{"formula": "bare TiN(100)", "case": "reaction MoO2Cl2 → MoO2Cl2* (between the inhibitors) at a full inhibitor layer of 2,2,6,6-tetramethyl-3,5-heptanedione (enol) (bound by Hthd → C11H19O2* + ½ H2; 1.7 per nm²), 1.78 nm² cell, gas at 10 Pa", "xc": "transition-state theory on r2SCAN+rVV10", "remark": "not checked against measurements; from a constrained structure, not a true saddle; its electronic state is in doubt; the adsorbed precursor is ionized, so this holds only at about one per cell; the top may be a constrained point on the way into the layer; with estimated vibrations", "log10 of the prefactor of the reaction from the adsorbed state in s⁻¹ (400 °C)": 12.2, "log10 of the rate constant of the reaction from the adsorbed state in s⁻¹ (400 °C)": 10.2}
{"formula": "amorphous HfO2 with 6.7 OH per 100 Å² of surface", "case": "reaction Hf(NMe2)4 → HfC8H24N4(H)* (in which the surface's O-H bond parts, with what it took from the surface in brackets; Hf(NMe2)4 = tetrakis(dimethylamido)hafnium) at a full inhibitor layer of p-toluidine (bound by toluidine + OH* → C7H8N* + H2O; 4.2 per nm²), A = 1.19 nm², P = 10 Pa", "xc": "transition-state theory on r2SCAN+rVV10", "remark": "not checked against measurements; a higher saddle may lie on the way; one patch of a glass that a learned potential made; with estimated vibrations", "Arrhenius activation energy of the reaction from the adsorbed state (250 °C) [eV]": 3.13, "log10 of the prefactor of the reaction from the adsorbed state in s⁻¹ (250 °C)": 9.9, "log10 of the rate constant of the reaction from the adsorbed state in s⁻¹ (250 °C)": -20.2, "log10 of the forward rate per site in s⁻¹, ignoring the reverse reaction (250 °C)": -29.9}